Simulation summary

## CoLaC₂ (P4/nmm), on the lattice of ScCoC2
DFT-LDA results
near-Fermi-level density of states (DOS, window half-width ≈ 0.2 eV): 0.374 states/eV per atom

## ZrHf₂S₃Te₃ (P3m1)
r2SCAN+rVV10 results
near-Fermi-level density of states (DOS, window half-width ≈ 0.2 eV): 0.225 states/eV per atom

## Ta₂NiSe₆ (C2/m), at 1 GPa
r2SCAN+rVV10 results
near-Fermi-level density of states (DOS, window half-width ≈ 0.2 eV): 0.164 states/eV per atom

## AlInCoRh (F4̄3m)
DFT (PBEsol) results
near-Fermi-level density of states (DOS, window half-width ≈ 0.2 eV): 0.638 states/eV per atom
avg. Fermi velocity v_F: 3.233 10⁵ m/s
Hill shear modulus: 51.16 GPa
aggregate Young's modulus Y (VRH): 140.3 GPa
elastic modulus C11: 217.8 GPa
elastic modulus C12: 163.3 GPa

## SnHf₂O (Fdd2), at 4 GPa
r2SCAN+SOC results
near-Fermi-level density of states (DOS, window half-width ≈ 0.2 eV): 0.232 states/eV per atom

## GaFe₃N (Cmcm)
DFT (PBEsol) results
near-Fermi-level density of states (DOS, window half-width ≈ 0.2 eV): 0.837 states/eV per atom
spin polarisation near the Fermi level: -54.02 %
highest spin moment of any atom: 1.811 μB

## Sr2NiPt3Si4 (P-4m2)
AM05 results
near-Fermi-level density of states (DOS, window half-width ≈ 0.2 eV): 0.479 states/eV per atom

## LaPt4AuGa2 (R-3m)
vdW-DF2 results
near-Fermi-level density of states (DOS, window half-width ≈ 0.2 eV): 0.455 states/eV per atom

## Cu₃Mo₄ (Fmmm), +1.2% uniaxial strain along [001]
DFT (PBEsol) results
near-Fermi-level density of states (DOS, window half-width ≈ 0.2 eV): 0.625 states/eV per atom
strain-induced change in total energy: 0.882 meV per atom
applied uniaxial stress (σ > 0 for tension): 1.539 GPa

## AlRu₆Ti (Pmm2)
r2SCAN meta-GGA results
near-Fermi-level density of states (DOS, window half-width ≈ 0.2 eV): 0.898 states/eV per atom

## Ni₂GeSi (P2₁/m), +1% biaxial strain in the (001) plane
r2SCAN meta-GGA results
near-Fermi-level density of states (DOS, window half-width ≈ 0.2 eV): 0.254 states/eV per atom
strain-induced change in total energy: 2.178 meV per atom
direction-averaged in-plane stress σ_ip (positive for tension): 2.843 GPa

## CrB3 (R-3m)
SCAN+rVV10 results
near-Fermi-level density of states (DOS, window half-width ≈ 0.2 eV): 0.199 states/eV per atom

## MnNi2InN (P4/mmm)
BLYP results
remark: doubtful: the run may have ended in a false, metastable or unconverged electronic or spin state
near-Fermi-level density of states (DOS, window half-width ≈ 0.2 eV): 0.592 states/eV per atom
spin polarisation near the Fermi level: 37.25 %
highest spin moment of any atom: 1.373 μB

## AlCu₂Co₂Ir (Imm2)
v2-sregTM results
near-Fermi-level density of states (DOS, window half-width ≈ 0.2 eV): 0.816 states/eV per atom
spin polarisation near the Fermi level: -36.20 %
highest spin moment of any atom: 1.518 μB

## PtCo₂V (P4/mmm)
r2SCAN meta-GGA results
remark: doubtful
near-Fermi-level density of states (DOS, window half-width ≈ 0.2 eV): 0.630 states/eV per atom
avg. Fermi velocity v_F: 3.031 10⁵ m/s
spin polarisation near the Fermi level: -88.75 %
Hill shear modulus: 131.1 GPa
aggregate Young's modulus Y (VRH): 321.5 GPa
elastic modulus C11: 342.5 GPa

## Rb2KRuF6 (Fm-3m)
r2SCAN+SOC results
remark: doubtful: the average over energy may be far from the value at the Fermi level itself, and can even change the other way
near-Fermi-level density of states (DOS, window half-width ≈ 0.2 eV): 0.720 states/eV per atom

## Ga₅FeLa (P4/mmm)
DFT-LDA results
remark: not the ground state; doubtful
near-Fermi-level density of states (DOS, window half-width ≈ 0.2 eV): 0.467 states/eV per atom

## Al₃Co (P6₃/mmc), +1.5% uniaxial strain along [0001]
HSE06 hybrid DFT results
near-Fermi-level density of states (DOS, window half-width ≈ 0.2 eV): 0.143 states/eV per atom
strain-induced change in total energy: 2.784 meV per atom
applied uniaxial stress (σ > 0 for tension): 4.310 GPa

## anti-CdCl2-type Y₂C, +1.5% biaxial strain in the (10-10) plane
HSE06 hybrid DFT results
near-Fermi-level density of states (DOS, window half-width ≈ 0.2 eV): 0.486 states/eV per atom
avg. Fermi velocity v_F: 3.949 10⁵ m/s

## RuTlNaF₆ (F4̄3m)
SOGGA11 results
remark: doubtful: the average over energy may be far from the value at the Fermi level itself, and can even change the other way
near-Fermi-level density of states (DOS, window half-width ≈ 0.2 eV): 0.874 states/eV per atom

## Ga₂InSe₄ (P4̄2m), -1.2% biaxial strain in the (100) plane
HSE06 hybrid DFT results
near-Fermi-level density of states (DOS, window half-width ≈ 0.2 eV): 0.273 states/eV per atom

## PtSnHfTe₆ (P3m1), at 3 GPa
r2SCAN+D3(BJ) results
near-Fermi-level density of states (DOS, window half-width ≈ 0.2 eV): 0.332 states/eV per atom

## Y₂LaB₆ (R3̄m), +3% biaxial strain in the (0001) plane, other dimensions held
r2SCAN meta-GGA results
near-Fermi-level density of states (DOS, window half-width ≈ 0.2 eV): 0.415 states/eV per atom
direction-averaged in-plane stress σ_ip (positive for tension): 5.059 GPa

## Al₄Cu₂Ag (Cmmm)
r2SCAN meta-GGA results
near-Fermi-level density of states (DOS, window half-width ≈ 0.2 eV): 0.264 states/eV per atom

## In₂CuNi₂ (P3̄m1), +3% biaxial strain in the (0001) plane
MGGAC results
near-Fermi-level density of states (DOS, window half-width ≈ 0.2 eV): 0.547 states/eV per atom

## BiSnO₄ (I4̄m2)
LAK results
near-Fermi-level density of states (DOS, window half-width ≈ 0.2 eV): 0.254 states/eV per atom

## CaIrPb2 (Cmcm), +2% biaxial strain in the (001) plane
vdW-DF-cx results
near-Fermi-level density of states (DOS, window half-width ≈ 0.2 eV): 0.517 states/eV per atom

## B2 TiCu
r2SCAN meta-GGA results
near-Fermi-level density of states (DOS, window half-width ≈ 0.2 eV): 0.555 states/eV per atom
avg. Fermi velocity v_F: 3.996 10⁵ m/s
spin polarisation near the Fermi level: -11.54 %
Hill shear modulus: 47.77 GPa
aggregate Young's modulus Y (VRH): 128.5 GPa
elastic modulus C11: 171.5 GPa
measured: TiCu (amorphous): Young's modulus 98.1 GPa

## WCo3 (Pm-3n)
TPSS results
near-Fermi-level density of states (DOS, window half-width ≈ 0.2 eV): 0.792 states/eV per atom
spin polarisation near the Fermi level: -74.06 %
highest spin moment of any atom: 0.969 μB

## Zr₅N₄ (I4/m)
optB88-vdW results
near-Fermi-level density of states (DOS, window half-width ≈ 0.2 eV): 0.466 states/eV per atom

## MoP₂ (C2/m), +1.2% uniaxial strain along [001]
DFT-LDA results
near-Fermi-level density of states (DOS, window half-width ≈ 0.2 eV): 0.209 states/eV per atom
strain-induced change in total energy: 2.004 meV per atom
applied uniaxial stress (σ > 0 for tension): 3.912 GPa

## MgAl3 (I4/mmm), on the lattice of VAl3
HSEsol results
near-Fermi-level density of states (DOS, window half-width ≈ 0.2 eV): 0.296 states/eV per atom
avg. Fermi velocity v_F: 14.11 10⁵ m/s